Computed values

1. LaCu4Ga (Cmmm): r2SCAN meta-GGA states at the Fermi level per eV per atom of its element (La 5d) 1.07, states at the Fermi level per eV per atom of its element (La 4f) 0.082, states at the Fermi level per eV per atom of its element (Cu 3d) 0.13, states at the Fermi level per eV per atom of its element (Ga 4s) 0.049, states at the Fermi level per eV per atom of its element (Ga 4p) 0.58
2. Ag3S4Ti (I-42m, #121): r2SCAN meta-GGA states at the Fermi level per eV per atom of its element (Ag 4d) 0.53, states at the Fermi level per eV per atom of its element (Ti 3d) 0.24, states at the Fermi level per eV per atom of its element (S 3p) 0.95